DFT results

Formula  Space group  Theory  E_f [eV atom⁻¹]
Al₄GaN₂P₃  I4̄m2, No. 119  r²SCAN  -0.79